DFT results

With DFT-r2SCAN, we obtain for orthorhombic Ag7Ga2Zn3 (Fmmm) an absorption cross section per unit volume of a small sphere in water from 400 to 700 nm of 11 μm²/μm³ and an absorption cross section per unit volume of a small sphere in water from 700 to 1350 nm of 2.0 μm²/μm³.